Simulation summary

Experiment gives BaCa(CO3)2 (P321) a refractive index of 1.672 (paralstonite, at 589 nm, in the basal plane) and a refractive index of 1.527 (paralstonite, at 589 nm, along c). paralstonite BaCa(CO3)2 was studied in r2SCAN shifted to the HSE06 gap, where its no(589 nm) equals 1.72 and its refractive index along the c axis at 589 nm equals 1.55.
cesium manganese fluoride (Cs2MnF5) in No. 123 was studied in r2SCAN+U, where its pressure derivative of the band gap equals 15.4 meV/GPa, its calculated band gap volume deformation potential equals -0.33 eV, its calculated slope of the minimum direct gap vs. ln(V/V0) equals -0.37 eV, its normalized volume derivative of the magnetic moment, (V/M)(dM/dV) equals 0.02 and its bulk modulus −V(∂P/∂V) equals 21.6 GPa.
silver palladium selenide (Ag2Pd3Se6) in No. 12 was studied in r2SCAN, where its formation energy equals -0.2 eV atom⁻¹.
Within r2SCAN, VCo2Al3 intermetallic in No. 123 is found to have an electric field gradient Vzz at V of -0.59 ×10²¹ V/m², a V-site field-gradient asymmetry parameter of 0.00, a magnitude of e²qQ/h at the V site of 0.736 MHz, a highest pure quadrupole resonance frequency of vanadium of 0.158 MHz, an electric field gradient Vzz at Co of 2.51 ×10²¹ V/m² and a Co-site field-gradient asymmetry parameter of 0.00.
Rb2ZnCl2F2 in No. 139 was studied in r2SCAN, where its E_hull equals 50 meV atom⁻¹, its atomisation energy per atom equals 3.41 eV atom⁻¹ and its mass per unit volume equals 3.79 g cm⁻³.
Within r2SCAN+rVV10, zinc palladium chloride (Zn2PdCl6) in No. 15 is found to have an electron band mass of 5.60 mₑ.
Within HSE06, TlMnH2Cl8 in No. 12 is found to have a largest sphere-integrated Mn moment magnitude of 3.73 μB.
Within r2SCAN, Y3Pt4Ga2 intermetallic in No. 12 is found to have a (ρλ)_max (worst transport axis) of 29.4 ×10⁻¹⁶ Ω m².